Calculated properties

compound & space group & system & functional & result \\
\hline
Hf$_{2}$NSe & R3m & - & r²SCAN & resistivity times mean free path, ρλ (in the basal plane) 11.43 10⁻¹⁶ Ω m²; resistivity times mean free path, ρλ (along c) 9.195 10⁻¹⁶ Ω m² \\
ScLaSbTe & R3m & on the lattice of LaYSbTe & r²SCAN & resistivity times mean free path, ρλ (in the basal plane) 22.00 10⁻¹⁶ Ω m²; resistivity times mean free path, ρλ (along c) 21.59 10⁻¹⁶ Ω m² \\
InRh$_{2}$Ti & P4/mmm & - & GGA-PBEsol & resistivity times mean free path, ρλ (in the basal plane) 10.10 10⁻¹⁶ Ω m² \\
NiRhSb & P4/nmm & - & GGA-PBEsol & resistivity times mean free path, ρλ (in the basal plane) 27.89 10⁻¹⁶ Ω m²; resistivity times mean free path, ρλ (along c) 39.17 10⁻¹⁶ Ω m²; Poisson's ratio (Hill average) 0.383; longitudinal speed of sound in a polycrystal 4.889 km/s; transverse speed of sound in a polycrystal 2.129 km/s; elastic Debye temperature 290.0 K \\